DFT results

Ge2TaO6 (space group P21/c, no. 14) by DFT-r2SCAN → calculated minimum vertical gap between the valence and conduction bands 0.42 eV
CoCu (space group P-6m2, no. 187) by DFT-r2SCAN → mass density 9.04 g cm⁻³, E_compound − E_competing phases 127 meV/atom, atomization energy per atom 4.18 eV/atom, DOS at the Fermi level 0.49 per eV per atom
Hf3Pd4Bi4 (space group P-43m, no. 215) by DFT-r2SCAN → formation energy -0.5 eV/atom
NbCuAu3As3 (space group C2/m) by r2SCAN+rVV10 → average volume per atom 17 Å3/atom